formula  space group  case  functional  theoretical band gap [eV]  measured
ditantalum silicide (Ta2Si)  I4/mcm, No. 140  -1.2% axial strain in the [100] direction  HSE06  0.00  unstrained Ta2Si (I4/mcm): band gap = 0 eV (metallic, no gap)